Calculations on cleavage fracture on a (100) plane decorated with Ta_Ti substitutional defects in cubic TiN (No. 225) (2.79 Ta per nm² or 1 per 4 primitive cells of the plane, neutral cell, cut between atomic planes 2.12 Å apart, with Ti and N outermost on both sides) with PBEsol on rescaled r2SCAN geometries (remark: not checked against measurements) yield a change in the relaxed work of separation per Ta atom (its segregation energy from the crystal to the new surface, negative if it embrittles) of -0.20 eV, a relative change in the relaxed work of separation (from the pure crystal's) of -3.1 % and a relaxed work of separation (both faces together) of 2.89 J/m².

Calculations on cleavage through a sheet of Ta on Mo sites in the (001) plane of MoSi2 (I4/mmm) (C11b structure, 2.44 Ta per nm² or 1 per 4 primitive cells of the plane, neutral cell, cut between atomic planes 1.33 Å apart, with Si outermost on both sides) with DFT (r2SCAN) (remark: not checked against measurements) yield a change in the relaxed work of separation per Ta atom (its segregation energy from the crystal to the new surface, negative if it embrittles) of -0.31 eV, a relative change in the relaxed work of separation (from the pure crystal's) of -2.5 % and a relaxed work of separation (both faces together) of 4.80 J/m².